* NH* dissociation into H* and N* on C-covered Rh(111) (4.0 C atoms nm⁻²), 1.01 nm² of surface per periodic cell: RPBE//rev-vdW-DF2 reverse barrier height, E_b,rev, from products at infinite separation on the surface 0.88 eV, TS energy shift, covered minus clean surface, gas-referenced 0.34 eV
* SiCl2* dissociation to SiCl* and Cl* on the Co/Si-terminated CoSi(100) surface at a preadsorbed O coverage of 10.2 nm⁻², 1.17 nm² of surface per periodic cell: optB88-vdW//rev-vdW-DF2 (remark: the same calculation in rev-vdW-DF2 missed its lab check on clean surfaces' barriers; the surface itself rearranges; the layer rearranges into a lower form than its reference; an adsorbed state may be short-lived; the layer has a lower arrangement that the search missed; the saddle has no imaginary mode on a rigid slab; may include a further rebuilding of the surface) reverse barrier height, E_b,rev, from products at infinite separation on the surface 0.74 eV
* decomposition of surface-bound Si2H6 to surface-bound SiH3SiH2 and H on Mo(110) with 2.9 coadsorbed (CH3)3CN per nm², 1.75 nm² of surface per periodic cell: optB88-vdW//rev-vdW-DF2 (remark: the same calculation in rev-vdW-DF2 missed its lab check on clean surfaces' barriers; an adsorbed state may be short-lived; the saddle is mainly another motion than the bond's breaking) reverse barrier height, E_b,rev, from products at infinite separation on the surface 2.72 eV
* the reaction SiH4* → SiH3* + H* on Ru(0001) precovered with 2.5 acac per nm², 1.59 nm² cell, acac: acetylacetonate: RPBE//rev-vdW-DF2 reverse barrier height, E_b,rev, from products at infinite separation on the surface 0.35 eV, transition-state energy referenced to the vapour-phase reactant -1.54 eV
* reaction H2* + Cl* → HCl* + H* on Ir(111) precovered with 5.8 I per nm², 1.03 nm² of surface per periodic cell: r2SCAN+rVV10//rev-vdW-DF2 (remark: the same calculation in rev-vdW-DF2 missed its lab check on clean surfaces' barriers) reverse barrier height, E_b,rev, from products at infinite separation on the surface 0.62 eV
* the reaction Ni(acac)* → Ni* + acac* on Al/Ni-terminated NiAl(110) precovered with 12.8 Al per nm², 0.94 nm² cell, acac: acetylacetonate: RPBE//rev-vdW-DF2 (remark: the surface itself rearranges) reverse barrier height, E_b,rev, from products at infinite separation on the surface 0.84 eV
* the reaction HF* → F* + H* on Al-terminated θ-CuAl2(001) precovered with 10.9 F per nm², 1.46 nm² cell: RPBE//rev-vdW-DF2 (remark: the surface itself rearranges; the layer has a lower arrangement that the search missed; the barrier may be too high, as the path starts above the reactants' lowest state; counts from the reactant's rearranged layer; the top may be too high, as its layer is in a higher form than the reactant's; the search may have missed a lower arrangement of the layer; may include a further rebuilding of the surface; the saddle is mainly another motion than the bond's breaking) reverse barrier height, E_b,rev, from products at infinite separation on the surface 2.49 eV
* reaction Ti(C6H6)2* → Ti(C6H6)* + C6H6* on Si-terminated C54-TiSi2(111) precovered with 17.6 Si per nm², 1.82 nm² of surface per periodic cell: RPBE//rev-vdW-DF2 (remark: the surface itself rearranges; the layer rearranges into a lower form than its reference; an adsorbed state may be short-lived; the layer is metastable; DFT didn't follow the whole path) reverse barrier height, E_b,rev, from products at infinite separation on the surface 1.92 eV
* dissociation of adsorbed O2 into 2 O adatoms on Si-terminated tetragonal MoSi2(112) at an initial O coverage of 7.3 nm⁻², 1.24 nm² of surface per periodic cell: optB88-vdW//rev-vdW-DF2 (remark: the same calculation in rev-vdW-DF2 missed its lab check on clean surfaces' barriers; the surface itself rearranges; the layer rearranges into a lower form than its reference; the layer has a lower arrangement that the search missed; counts from the reactant's rearranged layer; the top may be too high, as its layer is in a higher form than the reactant's; may include a further rebuilding of the surface) reverse barrier height, E_b,rev, from products at infinite separation on the surface 6.17 eV
* reaction CoCp(CO)2* → Co(cyclo[CCHCHCHCH])(CO)2* + H* on Si-terminated CoSi2(111) precovered with 1.3 Co(Cp) per nm², 1.49 nm² of surface per periodic cell: r2SCAN+rVV10//rev-vdW-DF2 (remark: the same calculation in rev-vdW-DF2 missed its lab check on clean surfaces' barriers) reverse barrier height, E_b,rev, from products at infinite separation on the surface 0.99 eV, transition-state energy referenced to the vapour-phase reactant -0.70 eV